elementary step CH3OH* → CH3O* + H* on CO-covered Mo(110) with 12.5 preadsorbed CO per nm², simulation cell of 1.12 nm² in the surface plane
functional: RPBE//rev-vdW-DF2
remark: any barrier to entering the layer is left out
ETS relative to the gas-phase reactant: 1.73 eV